First-principles data

When ThRu2B2 in Fddd is calculated with DFT (PBEsol), the ρ_calc is 10.41 g/cm³, the energy relative to the most stable decomposition products is -1 meV atom⁻¹ and the N(E_F) is 0.30 per eV per atom.